DFT results

Crystal  System  Functional  Remark  Result
oxidative attack of CH3C(O)OOH on the Si–H bond of the SiGe model cluster Si(GeH3)(SiH3)2-H in aqueous solution  concerted oxidation with 3 additional explicit waters, etchant concentration 1 mol L⁻¹  ωB97M-V/C-PCM//B3LYP-D4  this method missed its lab check  transition-state Gibbs free energy relative to separated reactants, Si-O and H-O formation, Si-H and O-O cleavage and H transfer at 25 °C 156.3 kJ mol⁻¹
cleavage of the Ta–O bond by aqueous OH⁻ in the TaO(OH)2-OTaO(OH)2 cluster model of Ta2O5  no explicit water beyond the model, etchant concentration 1 mol·L⁻¹, hydrolysis mechanism  r2SCAN-D4/SMD//B3LYP-D4  this method missed its lab check; in ωB97M-V/SMD it lies below a neighboring minimum, so is no barrier from that side; includes the metal's uptake of water; the metal may hold too few waters; with so few waters the separated reactants lie too high, so the etchant seems too reactive; forms with a further bridge, which can be much lower, were left out  ΔGTS relative to the free reactants for Ta–O bond scission at 25 °C -68.8 kJ mol⁻¹